LaSb5O12 in R-3m, +1% biaxial strain in the (0001) plane | PBEsol | out-of-plane strain normal to (0001): -0.649 %
GaAlAsSb in R3m, -3% biaxial strain in the (0001) plane | PBEsol | out-of-plane strain normal to (0001): 1.602 %
rhombohedral AlGaO6Sc2 in R3, biaxially strained by +2.4% in the (0001) plane | PBE | out-of-plane strain normal to (0001): -1.796 %
rhombohedral GeS4Sb2 in R-3m, biaxially strained by +1% in the (0001) plane | r2SCAN+rVV10 | out-of-plane strain normal to (0001): -0.903 %